DFT results

[rev-vdW-DF2] solid Al(C8H13O3)3 (C8H13O3 has SMILES CC([O-])=CC(=O)OC(C)(C)C), crystal of discrete molecules packed in P21/c, 4 f.u. in the primitive cell (remark: the volume may be wrong, to judge by measurements): mean Al-O bond length = 1.898 Å, shortest intermolecular H-H contact = 2.01 Å, shortest intermolecular C-H contact = 2.80 Å, shortest intermolecular O-H contact = 2.55 Å
[r2SCAN-D4//ωB97X-D3(BJ)] BH2(NH3)⁺ + H + 2e⁻ channel in electron ionization of gaseous BH3(NH3) (remark: not checked against measurements): thermochemical threshold energy at 0 K = 9.97 eV
[ωB97M-V//r2SCAN+rVV10] amorphous Si2N2O functionalized with NH2 at 1.7/nm², OH at 3.4/nm² and NH at 3.4/nm², reaction N-H* + SiHCl3 → N-SiHCl2* + HCl, 1.18 nm² surface unit cell (remark: not checked against measurements; its edge-sharing tetrahedra may be unusually reactive; one patch of a glass that a learned potential made; the product isn't quite the equation's; the slab has a lower form): reaction energy (from the separated reactants to the separated products) = -0.08 eV
[r²SCAN] wurtzite GaN (P6_3mc, hexagonal), gallium vacancy next to an arsenic atom occupying a nitrogen lattice site (V_{Ga}–As_{N}), most favourable atomic arrangement for each defect charge (remark: not checked against measurements): relaxation volume (charge -2, Fermi level at the valence band top) = 9.2 Å³, relaxation volume (charge -2, Fermi level at the conduction band bottom) = -2.2 Å³, slope of the formation energy with tensile biaxial strain in the (001) plane (charge -2, Fermi level at the valence band top) = -60 meV/%, slope of the formation energy with tensile strain under uniaxial stress along [100] (charge -2, Fermi level at the valence band top, minimum over orientations) = -79 meV/%, slope of the formation energy with tensile strain under uniaxial stress along [100] (charge -2, Fermi level at the valence band top, maximum over orientations) = 9 meV/%
[r2SCAN-D4//PBE0-D3(BJ)] the gas-phase reaction SiMe3(OEt) + NH3 → SiMe2(NH2)(OEt) + CH4: reaction enthalpy at 298 K = -67.5 kJ/mol
[r2SCAN+rVV10//rev-vdW-DF2] reaction Ru(EtCp)* + O* → Ru(cyclo[C(CHCH3)CHCHCHCH])* + OH* on Ru(10-11) (remark: this method puts whole depositions too far uphill): reaction energy (each species adsorbed separately) = 0.02 eV
[scalar-relativistic CCSD(T)] an isolated pair of neutral He and N atoms, lowest electronic state found, head-on collision, by centre-of-mass energy (remark: not checked against measurements): distance of closest approach (at 1000 eV) = 0.1142 Å, distance of closest approach (at 3000 eV) = 0.0506 Å
[r2SCAN with semicore states] amorphous In-Ga-Zn oxide (In:Ga:Zn = 3:2:1), O atom (bonded to 3 In and 1 Ga at 1.81 to 2.61 Å), defect-free, quenched sample 1 (remark: such values missed their lab check; a learned potential made the glass): quadrupole coupling C_Q of ¹⁷O = -3.08 MHz
[r2SCAN ΔSCF on r2SCAN+rVV10 geometries] clean RuAl(110) surface, surface Ru atom (bonded to H, 6 Al and 4 Ru; level with the adsorbate-free surface's top heavy atom) beside reacted HCl (split into Cl (on Al and Ru) and H (on Ru)), at a coverage of 1.00/nm² (remark: its lab check passed, but had no case like this; its calibration, in a metal, may not carry over; other products may be lower): core-level Ru 3d5/2 binding energy (from the Fermi level, calibrated to one measured line) = 278.60 eV
[HSE06] 3R-MoS2, chlorine in an interstitial position (Cl_{i}) (remark: a lower state may be missing; this method missed its lab check): highest stable charge = 1 e, lowest stable charge = -1 e
[RPBE on rescaled r2SCAN geometries] WSi2 (I4/mmm), cleavage on the (100) plane, C11b structure, cut between atomic planes 1.61 Å apart, with W and Si outermost on both sides (remark: not checked against measurements): relaxed work of separation (both faces together, in the 1×1 cell) = 5.10 J/m², rigid work of separation (both faces together, unrelaxed) = 5.31 J/m², peak traction (in rigid separation, estimated at r2SCAN's peak opening) = 40.1 GPa
[CCSD(T)//ωB97X-D3(BJ)] gas-phase dissociative electron attachment e⁻ + SnMe(OMe) → Sn(OMe) + CH3⁻ (remark: not checked against measurements): thermochemical threshold energy at 0 K = 2.44 eV